Simulation summary

## TiAl2Si (space group I4/mmm)
isotropic Eliashberg theory in r2SCAN results
superconducting temperature by isotropic Eliashberg theory in r2SCAN: 2.0 K

## AlI2Br (space group Cmc21)
HSE results
calculated least direct gap: 4.19 eV

## LaCuAsH (space group P3m1)
r²SCAN results
net magnetic moment: 0.00 μB per atom

## LaCuSb2 (space group P4/nmm)
phonons alone in PBEsol, at 300 K results
mean free path of electrons at 300 K: 7.5 nm